Computed values

## diamond-structure Ge (Fd-3m) in which Te replaces 0.463% of the atoms (N_Te = 2.0×10²⁰ cm⁻³), periodic array of neutral dopants, at the undoped r2SCAN lattice, no spin-orbit coupling, conduction band edge taken at L
LAK on r²SCAN geometries results
remark: not checked against measurements; its carriers are neither clearly free nor bound
share of the conduction band edge on Te: 1.7 %
spin splitting of the conduction band edge (minority minus majority): 0.030 eV